First-principles data

1. β-Mg₂SiO₄, p-type carriers: HSE06 with spin–orbit coupling 300 K Seebeck coefficient when doped to 1e+18 carriers per cubic centimeter 707 μV/K, 300 K Seebeck coefficient when doped to 1e+19 carriers per cubic centimeter 509 μV/K, 300 K Seebeck coefficient when doped to 1e+20 carriers per cubic centimeter 308 μV/K, 300 K Seebeck coefficient when doped to 1e+21 carriers per cubic centimeter 93 μV/K
2. CdAg₂SiSeS₃ in Cm, negative charge carriers (e⁻): HSE06 with spin–orbit coupling (S²σ/τ)_max at T = 300 K 1.8 ×10¹⁰ W/(m K² s), (S²σ/τ)_max at T = 600 K 5.1 ×10¹⁰ W/(m K² s), (S²σ/τ)_max at T = 900 K 9.0 ×10¹⁰ W/(m K² s)